Computed values

- Al$_4$Ba$_2$IrPt [Amm2, no. 38]: r²SCAN electrons per atom (filled shells, Ba 5p) 6.0, band centre from the Fermi level (filled shells, Ba 5p) -13.89 eV, electrons per atom (filled shells, Ir 5d) 8.3, band centre from the Fermi level (filled shells, Ir 5d) -2.76 eV, electrons per atom (filled shells, Pt 5d) 9.1, band centre from the Fermi level (filled shells, Pt 5d) -3.90 eV